First-principles data

crystal, symmetry, system, theory, remark, ionization energy [eV]
Ga₂PAs, "R3m, no. 160", "(11-20) slab, film thickness 3.9 Å", DFT-LDA, -, 5.54
SnSSe, -, 2D sheet, GGA-PBEsol, -, 6.14
zinc-blende BP, F-43m, "(110) surface, 6.4 Å film", rSCAN, -, 6.04
ilmenite nickel titanium trioxide, -, "(0001) slab, film thickness 13.8 Å", PBEsol+U, -, 7.78
Si2N2O, Cmc21, "(010) surface, 11.0 Å film", r²SCAN, -, 6.85
SnSiO4, Cmmm, "(010) surface, 12.9 Å film", GGA-PBEsol, -, 7.32
rutile GeO2, P42/mnm, "(101) surface, 4.8 Å film", PBEsol+D3(BJ), -, 8.13
CdZnSeTe, R3m, "(11-20) surface, 6.4 Å film", GGA-PBEsol, -, 5.43
AgInTe2, I-42d, "(110) surface, 9.0 Å film", AM05, -, 5.00
CeZrO₂S₂, "R3m, no. 160", "2D sheet, 1L nanosheet", HSE, doubtful, 7.56
NaLaO₂ (sodium lanthanum oxide), "I4₁/amd, no. 141", "(110) slab, film thickness 10.2 Å", GGA-PBE, -, 3.53
Al₃InAsSb₃, "R3m, no. 160", "(11-20) slab, film thickness 4.3 Å", r²SCAN, -, 4.43